crystal	space group	theory	total magnetic moment per atom [μ_B/atom]
Ba2 Hf1 O6 Sn1	No. 225	DFT-HSE06	0.00
O8 Ta1 Y1 Zr2	No. 42	DFT-r2SCAN	0.00